Calculated properties

* interstitial C near the interface of nitrided SiO2 on 4H-SiC(11-20), 0.9 Å into the 4H-SiC from interface 2, bonded to 1 C + 2 Si at charge +2, bonded to 4 Si at charge -2: HISS (remark: one site in one model; one charge is only metastable; the defect moves or rebonds away from this site; its depth differs with its charge; the same calculation in HSE06 missed its lab check) position of the +2/+1 charge transition level relative to the valence-band maximum of 4H-SiC -0.13 eV
* Si substituting for C close to the interface between Al2O3 and 4H-SiC(0001), C face ((000-1)) of 4H-SiC in contact with Al2O3, interface 2, 0.5 Å in on the 4H-SiC side, 1 O + 3 Si neighbours bonded: HISS (remark: one site in one model; not converged with the cell's size; the same calculation in HSE06 missed its lab check) position of the +2/+1 charge transition level relative to the valence-band maximum of 4H-SiC 0.32 eV, position of the +1/0 charge transition level relative to the valence-band maximum of 4H-SiC 0.66 eV